DFT results

One impact of a neutral 25 eV Kr atom on clean (-111) surface of monoclinic HfO2 (0 K slab, normal-incidence trajectory whose line lies 0.80 Å from O 1.2 Å under the top and 1.59 Å from Hf 1.2 Å under the top) was studied in r2SCAN molecular dynamics (remark: one trajectory, not a mean), where its maximum depth d_max of Kr below the topmost host atom (negative above it) equals 0.69 Å, its distance of closest approach between the projectile and any Hf atom equals 1.95 Å, its distance of closest approach between the projectile and any O atom equals 1.96 Å, its peak recoil kinetic energy of any single O atom in the slab equals 4.72 eV and its peak recoil kinetic energy of any single Hf atom in the slab equals 4.75 eV.